ZnInGaO4 (zinc indium gallium oxide) (R3m, no. 160), vanadium dopant on a zinc site; HSE06 (remark: further charges may be stable); ZPL energy for electron capture by the +3 charge state 1.60 eV; Franck–Condon shift for electron capture at charge +3 1.08 eV; average vibrational quantum for electron capture by a centre of charge +3 88 meV; lower bound to the Huang-Rhys S factor for electron capture at a centre in charge state +3 12.3; classical barrier for electron capture by multiphonon emission at a center of charge +3 0.06 eV